{"formula": "tetragonal PbTiO3", "sg": "P4mm", "case": "Cu on Ti's site", "xc": "r2SCAN meta-GGA", "remark": "this charge state isn't settled", "Q_Bader(Cu), q = +1 [e]": 1.44, "Q_Bader(Cu), q = -1 [e]": 1.42, "Q_Bader(Cu), q = -2 [e]": 1.22, "Q_Bader(Cu), q = -3 [e]": 0.82}
{"formula": "ordered GeSe0.75S0.25", "sg": "No. 2", "case": "Cu interstitial (Cu_i), an ordered alloy", "xc": "r2SCAN+rVV10", "Q_Bader(Cu), q = +1 [e]": 0.31}
{"formula": "2H-MoSe2", "sg": "P63/mmc", "case": "interstitial Cu", "xc": "r2SCAN+rVV10", "Q_Bader(Cu), q = +1 [e]": 0.43}
{"formula": "CuO(111) at zero adsorbate coverage", "case": "top Cu atom (originally bonded to 3 O) carrying 1 acac (the surface has 1 H on its O atoms), 1.39 nm² cell", "xc": "r2SCAN+rVV10", "remark": "r2SCAN+rVV10 distorts this crystal's cell", "net Bader charge on the Cu atom [e]": 1.15, "summed ligand Bader charge [e]": -0.66, "Δz of the Cu atom (positive outward) [Å]": 0.08, "shortest Cu–surface bond length [Å]": 1.92, "number of unbroken bonds between the Cu atom and the surface": 3}
{"formula": "alpha-gallia", "case": "Cu interstitial (Cu_i)", "xc": "r2SCAN meta-GGA", "Q_Bader(Cu), q = +3 [e]": 1.36, "Q_Bader(Cu), q = +2 [e]": 1.12, "Q_Bader(Cu), q = +1 [e]": 0.68}
{"formula": "ordered Ge0.25Si0.75", "sg": "No. 115", "case": "Cu interstitial (Cu_i), an ordered alloy", "xc": "r2SCAN meta-GGA", "remark": "may be far off, from a poor partition", "Q_Bader(Cu), q = +1 [e]": 0.24, "Q_Bader(Cu), q = 0 [e]": 0.05}
{"formula": "indium(III) phosphide", "case": "Cu interstitial (Cu_i)", "xc": "r2SCAN+rVV10", "Q_Bader(Cu), q = +1 [e]": 0.28}
{"formula": "anatase (titania)", "case": "Cu interstitial (Cu_i)", "xc": "r2SCAN meta-GGA", "Q_Bader(Cu), q = +3 [e]": 1.30, "Q_Bader(Cu), q = +2 [e]": 1.14, "Q_Bader(Cu), q = +1 [e]": 0.82}